SrTi₂O₂F₄ (I4/mmm)
functional: r2SCAN meta-GGA
remark: the magnetic order is undecided
magnetic moment per atom: 0.11 Bohr magnetons per atom

Cs3Li2Au3S4 (P2/m)
functional: r2SCAN+rVV10
magnetic moment per atom: 0.00 Bohr magnetons per atom

MnIr₂ (P4/mmm)
functional: r2SCAN meta-GGA
magnetic moment per atom: 0.00 Bohr magnetons per atom

LiTlO₂ (Pmc2₁)
functional: r2SCAN meta-GGA
magnetic moment per atom: 0.00 Bohr magnetons per atom

CuZn₂GaSe₄ (Pmn2₁)
functional: r2SCAN+rVV10
magnetic moment per atom: 0.00 Bohr magnetons per atom

double perovskite La₂CuMnO₆
functional: r2SCAN meta-GGA
magnetic moment per atom: 0.40 Bohr magnetons per atom

Rb₂AgPdCl₆ (Fm-3m)
functional: r2SCAN+rVV10
remark: the magnetic order is undecided
magnetic moment per atom: 0.06 Bohr magnetons per atom

NiS (P4₂/mmc)
functional: r2SCAN meta-GGA
magnetic moment per atom: 0.00 Bohr magnetons per atom

Ag₂CuVTe₄ (P-42m)
functional: r2SCAN meta-GGA
magnetic moment per atom: 0.00 Bohr magnetons per atom

CsTaCl₆ (F-43m)
functional: r2SCAN+rVV10
magnetic moment per atom: 0.00 Bohr magnetons per atom

Na₂AuP (Cmcm)
functional: r2SCAN meta-GGA
magnetic moment per atom: 0.00 Bohr magnetons per atom

PbMnTeO₆ (P312)
functional: r2SCAN meta-GGA
magnetic moment per atom: 0.00 Bohr magnetons per atom